| Crystal | Space group | Functional | Reflectance trough wavelength [nm] | Reflectance at the local minimum of the reflection spectrum [%] |
|---|---|---|---|---|
| HfRu<sub>2</sub>Zn | P4/mmm | r2SCAN meta-GGA | 560 | 43 |
| Mg<sub>5</sub>Ag<sub>4</sub>Ga | P4/mmm | r2SCAN meta-GGA | 630 | 76 |
| Ni3Ir | Pm-3m | r2SCAN meta-GGA | 520 | 66 |
| Mg<sub>3</sub>AgAu<sub>2</sub> | P4/mmm | r2SCAN meta-GGA | 740 | 76 |
| VCrPt<sub>2</sub> | P4/mmm | r2SCAN meta-GGA | 700 | 53 |
| CaZnSi | P6<sub>3</sub>/mmc | r2SCAN meta-GGA | 740 | 46 |
| BaNb4O6 | P4/mmm | r2SCAN meta-GGA | 470 | 29 |
| Ba<sub>2</sub>NiCu<sub>3</sub>Si<sub>2</sub> | P3m1 | r2SCAN meta-GGA | 430 | 29 |
| Ca<sub>2</sub>La<sub>3</sub>Ru | Immm | r2SCAN meta-GGA | 420 | 44 |
| Sc<sub>2</sub>RuRh | P4/mmm | r2SCAN meta-GGA | 430 | 37 |
| Fe<sub>2</sub>Co<sub>3</sub> | C2/m | r2SCAN meta-GGA | 460 | 51 |
| BaSr<sub>4</sub>Al<sub>5</sub>Sn | P-6m2 | r2SCAN meta-GGA | 440 | 48 |